First-principles data

When tetragonal Li₂EuYF₈ (I-4) is calculated with DFT (r2SCAN), the Eu 5d electron count per atom (filled states) is 0.9, the occupied Eu 5d band center relative to the valence band maximum is -3.40 eV, the Eu 4f electron count per atom (filled states) is 6.1, the occupied Eu 4f band center relative to the valence band maximum is -0.48 eV, the Y 4d electron count per atom (filled states) is 0.9 and the occupied Y 4d band center relative to the valence band maximum is -3.38 eV.
When monoclinic La₅Bi₂O₁₂ (C2/m) is calculated with DFT (r2SCAN), the Bi 6p electron count per atom (filled states) is 1.1, the mean energy of the filled bismuth 6p states measured from the Fermi level is -5.86 eV, the O 2p electron count per atom (filled states) is 4.8 and the mean energy of the filled oxygen 2p states measured from the Fermi level is -3.42 eV.
When monoclinic Th(AsO₄)Br (C2/m) is calculated with DFT (r2SCAN), the As 4p electron count per atom (filled states) is 1.1, the occupied As 4p band center relative to the valence band maximum is -6.04 eV, the O 2p electron count per atom (filled states) is 4.8, the occupied O 2p band center relative to the valence band maximum is -3.66 eV, the Br 4p electron count per atom (filled states) is 5.4 and the occupied Br 4p band center relative to the valence band maximum is -1.34 eV.
We ran r2SCAN+rVV10 on orthorhombic Cs₂KGeBr₅ (Cmc2₁) and found that its Ge 4p electron count per atom (filled states) is 1.7, its Br 4p electron count per atom (filled states) is 5.6 and its occupied Br 4p band center relative to the valence band maximum is -2.02 eV.
When orthorhombic FeTeS (Pmn2₁) is calculated with DFT (r2SCAN), the Fe 3d electron count per atom (filled states) is 7.0, the occupied Fe 3d band center relative to the valence band maximum is -1.41 eV, the Te 5s electron count per atom (filled states) is 1.8, the occupied Te 5s band center relative to the valence band maximum is -12.10 eV, the Te 5p electron count per atom (filled states) is 4.0 and the occupied Te 5p band center relative to the valence band maximum is -4.17 eV.
We ran DFT (r2SCAN) on monoclinic Tl₃AgF₆ (C2/m) and found that its F 2p electron count per atom (filled states) is 5.6 and its occupied F 2p band center relative to the valence band maximum is -3.73 eV.
We ran DFT (r2SCAN) on Ta2GaC (R3m) and found that its Ta 5d electron count per atom (filled states) is 3.9, its mean energy of the filled tantalum 5d states measured from the Fermi level is -3.68 eV, its Ga 4s electron count per atom (filled states) is 1.1, its mean energy of the filled gallium 4s states measured from the Fermi level is -6.89 eV, its Ga 4p electron count per atom (filled states) is 2.2 and its mean energy of the filled gallium 4p states measured from the Fermi level is -3.58 eV.
We ran DFT (r2SCAN) on MgPdInSn (P3m1) and found that its Sn 5s electron count per atom (filled states) is 1.5, its mean energy of the filled tin 5s states measured from the Fermi level is -7.25 eV, its Sn 5p electron count per atom (filled states) is 2.9 and its mean energy of the filled tin 5p states measured from the Fermi level is -2.67 eV.